Simulation summary

amorphous indium-zinc oxide (5:1 In:Zn), In atom (bonded to 5 O; 3.40 Å from the defect) at an O vacancy holding two H (charge 0; as two H on metals; the missing O was bonded to 2 In and 1 Zn; nearest metals Zn at 1.9 Å, In at 2.2 Å, In at 2.4 Å, Zn at 3.2 Å and In at 3.4 Å) by LAK on r2SCAN geometries (remark: such values missed their lab check, which had only other elements; a learned potential made the glass; the structure isn't a minimum in HSE06) -> ¹¹⁵In NMR quadrupolar coupling parameter C_Q -240 MHz
amorphous indium-zinc oxide (2:1 In:Zn), In atom (neighbours O at 2.06, 2.07, 2.13, 2.17 and 2.30 Å; nearest metal In at 3.19 Å; 2.55 Å from the defect) at interstitial H (charge +1; as a hydroxyl; nearest metals In at 2.6 Å, In at 2.6 Å, In at 2.9 Å, In at 3.4 Å and In at 3.5 Å) by HSE06 on r2SCAN geometries (remark: such values missed their lab check, which had only other elements; a learned potential made the glass) -> ¹¹⁵In NMR quadrupolar coupling parameter C_Q 299 MHz, quadrupolar asymmetry parameter ηQ 0.68
amorphous In-Ga-Zn oxide (In:Ga:Zn = 3:2:1), In atom (with a share of the trapped electrons; neighbours O at 2.20, 2.26, 2.28 and 2.36 Å; nearest metal In at 2.95 Å; 1.86 Å from the defect) at an O vacancy holding one H (charge -1; as H on metal; the missing O was bonded to 1 In, 1 Ga and 1 Zn; nearest metals In at 1.9 Å, Ga at 2.0 Å, Zn at 2.4 Å, In at 2.5 Å and Ga at 3.0 Å) by HSE06 on r2SCAN geometries (remark: such values missed their lab check, which had only other elements; a learned potential made the glass; it may ionize in a larger cell; metals trap two of the electrons, and in HSE06 such forms are almost never as stable as charge +1; includes a lasting rearrangement of the glass; the sign means little, as η is near 1) -> ¹¹⁵In NMR quadrupolar coupling parameter C_Q -236 MHz, quadrupolar asymmetry parameter ηQ 0.96
amorphous In-Ga oxide (In:Ga = 2:1), In atom (bonded to 5 O; to 6 O without the defect; 3.35 Å from the defect) at interstitial H (charge +1; as a hydroxyl; nearest metals In at 2.6 Å, In at 2.6 Å, In at 2.8 Å, Ga at 2.8 Å and Ga at 3.0 Å) by r2SCAN (remark: such values missed their lab check, which had only other elements; a learned potential made the glass; the sign means little, as η is near 1) -> ¹¹⁵In NMR quadrupolar coupling parameter C_Q 159 MHz, quadrupolar asymmetry parameter ηQ 0.91
amorphous 2:3:1 indium-gallium-zinc oxide, In atom (bonded to 5 O and 1 H; to 5 O without the defect; 1.96 Å from the defect) at interstitial H (charge -1; as H on metal; nearest metals In at 1.9 Å, In at 2.0 Å, Ga at 2.7 Å, In at 3.1 Å and Zn at 3.2 Å) by HSE06 on r2SCAN geometries (remark: such values missed their lab check, which had only other elements; a learned potential made the glass; usually not the lowest form at this charge; includes a lasting rearrangement of the glass) -> ¹¹⁵In NMR quadrupolar coupling parameter C_Q 183 MHz
amorphous 10:1:1 indium-gallium-zinc oxide, In atom (bonded to 5 O; 3.35 Å from the defect) at an O vacancy holding two H (charge +2; as one H on metal and a hydroxyl; the missing O was bonded to 2 Ga and 1 Zn; nearest metals Ga at 1.8 Å, Zn at 1.9 Å, Ga at 2.8 Å, Ga at 3.2 Å and In at 3.5 Å) by LAK on r2SCAN geometries (remark: such values missed their lab check, which had only other elements; a learned potential made the glass) -> ¹¹⁵In NMR quadrupolar coupling parameter C_Q 252 MHz
amorphous indium-zinc oxide (1:2 In:Zn), In atom (bonded to 5 O; to 6 O without the defect; 2.37 Å from the defect) at an O vacancy holding one H (charge +1; as H on metal; the missing O was bonded to 1 In and 3 Zn; nearest metals Zn at 1.9 Å, Zn at 1.9 Å, In at 2.4 Å, Zn at 2.8 Å and In at 3.0 Å) by LAK on r2SCAN geometries (remark: such values missed their lab check, which had only other elements; a learned potential made the glass; includes a lasting rearrangement of the glass) -> ¹¹⁵In NMR quadrupolar coupling parameter C_Q 139 MHz
amorphous In-Ga-Zn oxide (In:Ga:Zn = 1:1:2), In atom (with a share of the trapped electrons; neighbours O at 2.10, 2.20 and 2.21 Å; nearest metal In at 2.86 Å; 1.7 Å from the defect) at an O vacancy with one H 3.1 Å away (charge -1; as H on metal; the missing O was bonded to 1 In, 1 Ga and 2 Zn; the metals nearest to the vacant site are In at 1.7 Å, In at 2.1 Å, Zn at 2.2 Å, Ga at 2.7 Å and Zn at 3.2 Å) by HSE06 on r2SCAN geometries (remark: such values missed their lab check, which had only other elements; a learned potential made the glass; metals trap two of the electrons, and in HSE06 such forms are almost never as stable as charge +1; includes a lasting rearrangement of the glass) -> ¹¹⁵In NMR quadrupolar coupling parameter C_Q -268 MHz, quadrupolar asymmetry parameter ηQ 0.42
amorphous In₂O₃, In atom (neighbours O at 2.02, 2.05, 2.06 and 2.10 Å; nearest metal In at 3.20 Å; 2.22 Å from the defect) at an O vacancy (charge +2; the missing O was bonded to 3 In; nearest metals In at 2.2 Å, In at 2.4 Å, In at 2.6 Å, In at 3.0 Å and In at 3.4 Å) by LAK on r2SCAN geometries (remark: such values missed their lab check, which had only other elements; a learned potential made the glass) -> ¹¹⁵In NMR quadrupolar coupling parameter C_Q -202 MHz, quadrupolar asymmetry parameter ηQ 0.78
amorphous indium-zinc oxide (1:1 In:Zn), In atom (bonded to 5 O; 2.63 Å from the defect) at interstitial H (charge +1; as a hydroxyl; nearest metals Zn at 2.5 Å, In at 2.6 Å, In at 2.6 Å, In at 2.7 Å and In at 3.1 Å) by LAK on r2SCAN geometries (remark: such values missed their lab check, which had only other elements; a learned potential made the glass; includes a lasting rearrangement of the glass) -> ¹¹⁵In NMR quadrupolar coupling parameter C_Q 291 MHz
a-InGaZnO₄ obtained at a quenching rate of 3 K ps⁻¹, In atom (bonded to 5 O at 2.04 to 2.52 Å), defect-free, melt-quenched sample 6 by r2SCAN with semicore states (remark: such values missed their lab check, which had only other elements; a learned potential made the glass) -> ¹¹⁵In NMR quadrupolar coupling parameter C_Q -286 MHz
amorphous 1:3:2 indium-gallium-zinc oxide, In atom (bonded to 6 O; 2.78 Å from the defect) at an O vacancy (charge +2; the missing O was bonded to 1 In, 1 Ga and 2 Zn; nearest metals Ga at 1.9 Å, Zn at 2.3 Å, Zn at 2.3 Å, In at 2.8 Å and Zn at 3.4 Å) by LAK on r2SCAN geometries (remark: such values missed their lab check, which had only other elements; a learned potential made the glass) -> ¹¹⁵In NMR quadrupolar coupling parameter C_Q 267 MHz
amorphous 5:1:3 indium-gallium-zinc oxide, In atom (bonded to 4 O; to 5 O without the defect; 2.51 Å from the defect) at an O vacancy (charge +2; the missing O was bonded to 3 In and 1 Zn; nearest metals Zn at 2.2 Å, In at 2.4 Å, In at 2.5 Å, In at 2.6 Å and In at 3.0 Å) by HSE06 on r2SCAN geometries (remark: such values missed their lab check, which had only other elements; a learned potential made the glass) -> ¹¹⁵In NMR quadrupolar coupling parameter C_Q -311 MHz
amorphous 2:1:3 indium-gallium-zinc oxide, In atom (bonded to 6 O; 3.81 Å from the defect) at an O vacancy (charge +2; the missing O was bonded to 3 In and 1 Zn; nearest metals In at 2.2 Å, Zn at 2.4 Å, In at 2.4 Å, In at 2.5 Å and Zn at 2.8 Å) by r2SCAN (remark: such values missed their lab check, which had only other elements; a learned potential made the glass) -> ¹¹⁵In NMR quadrupolar coupling parameter C_Q -108 MHz, quadrupolar asymmetry parameter ηQ 0.85
amorphous 4:1:1 indium-gallium-zinc oxide, In atom (bonded to 4 O at 2.03 to 2.13 Å), defect-free, melt-quenched sample 7 by r2SCAN with semicore states (remark: such values missed their lab check, which had only other elements; a learned potential made the glass) -> ¹¹⁵In NMR quadrupolar coupling parameter C_Q -262 MHz
amorphous 3:1:1 indium-gallium-zinc oxide, In atom (bonded to 5 O; 2.79 Å from the defect) at interstitial H (charge -1; as a hydroxyl; nearest metals In at 2.7 Å, In at 2.7 Å, In at 2.7 Å, In at 2.8 Å and Ga at 3.1 Å) by HSE06 on r2SCAN geometries (remark: such values missed their lab check, which had only other elements; a learned potential made the glass; metals trap two of the electrons, and in HSE06 such forms are almost never as stable as charge +1; includes a lasting rearrangement of the glass; the sign means little, as η is near 1) -> ¹¹⁵In NMR quadrupolar coupling parameter C_Q -124 MHz